Calculated properties

With r²SCAN, we obtain for Ruddlesden–Popper Li2SrTa2O7 in Cmcm, orthorhombic a mass per unit volume of 6.78 g/cm3, a formation energy ΔEcp relative to the most competing phases of -4 meV atom⁻¹ and an atomization energy per atom of 6.45 eV/atom.
Calculations on U2Cr2C3 in C2/m with r²SCAN yield an average volume per atom of 12.1 A^3/atom.
Calculations on LiCo2CrO4 in P-1 with r2SCAN+U yield a largest atom-resolved magnetic moment of 2.60 μ_B, a μ0M of 1.43 T and a magnetic energy difference ΔE = E_other − EFM (lowest-energy other order) of 7.8 meV per magnetic atom.
Calculations on LaAuTe in Pnma, orthorhombic with HSE yield a theoretical bandgap of 0.18 eV.
Calculations on Rb2NiVF6 in Fm-3m, cubic with r2SCAN+U yield a net magnetic moment μ of 0.50 μB per atom.
Calculations on Hf2Re3Ir in P63/mmc with GGA-PBEsol yield a ΔEf of -0.48 eV/atom.
With r2SCAN with independent particles and HSE06's gap, we obtain for CuNbO3 in C2/m (gap: HSE06, wavelength: 589, thickness: 500) a difference in optical absorption threshold between polarizations of 0.03 eV, an absorption coefficient at 589 nm of 0.00 per μm, a theoretical maximum solar cell efficiency for a film 500 nm thick of 14.8 % and an ion-clamped dielectric constant within the independent-particle approximation (IPA) of 5.41.
Calculations on PbCuIO6 in P312, trigonal with r²SCAN yield a ΔEf of -0.66 eV/atom.
Calculations on AcIrS in P213, cubic with r²SCAN yield a mass per unit volume of 11.34 g/cm3 and an atomization energy per atom of 5.65 eV/atom.
With HSE, we obtain for Li2MgGe in F-43m, cubic a theoretical bandgap of 0.35 eV.
Calculations on BaGe2S5 in C2 with r2SCANh yield a theoretical bandgap of 3.61 eV.
Calculations on FeNiB2 in Pmc21, orthorhombic (no spin) with r²SCAN yield a ΔEf of -0.21 eV/atom.
With r2SCAN+rVV10, we obtain for Cu7O8 in P-1, triclinic an average volume per atom of 10.6 A^3/atom.
Calculations on KLa2NiO5 in P21/c, monoclinic with r2SCAN+U (remark: the magnetic order is undecided) yield a net magnetic moment μ of 0.11 μB per atom.
Calculations on Fe5O8 in P-1, triclinic with r2SCAN+U yield a net magnetic moment μ of 0.31 μB per atom.
With r2SCAN linear response, Monte Carlo, we obtain for Mn2OSe in P-4m2 (transition: Néel) a Néel temperature from linear-response theory of 549 K.
Calculations on KAgPtF6 in P312, trigonal with r²SCAN yield a ΔEf of -1.89 eV/atom.
With GGA-PBE, we obtain for Y2Fe2Ni15 in R-3m, rhombohedral a mass per unit volume of 8.03 g/cm3, a formation energy ΔEcp relative to the most competing phases of 30 meV atom⁻¹, an atomization energy per atom of 4.92 eV/atom and a total DOS at the Fermi energy of 1.14 per eV per atom.
Calculations on Mg2FeAl3S8 in R3m, rhombohedral with r²SCAN yield a largest atom-resolved magnetic moment of 3.63 μ_B, a μ0M of 0.00 T and a magnetic energy difference ΔE = E_other − EFM (lowest-energy other order) of -92 meV per magnetic atom.
With DD-r2SCANH with spin-orbit coupling, we obtain for LaHSe in P63/mmc a difference between the lowest direct and fundamental band gaps (E_dir − Eg) in DD-r2SCANH of 0.00 eV.
With r2SCAN+rVV10, we obtain for Fe2ZrBr10 in C2/m, monoclinic an average volume per atom of 28.7 A^3/atom.
Calculations on GeBr in P-3m1 with r2SCAN+rVV10 yield a theoretical bandgap of 0.41 eV.
Calculations on Na2Zn2TeO6 in C2221 with r²SCAN yield a ΔEf of -1.59 eV/atom.
Calculations on KLaFeO3Br in P4/nmm with r2SCAN+U+rVV10 yield a net magnetic moment μ of 0.00 μB per atom.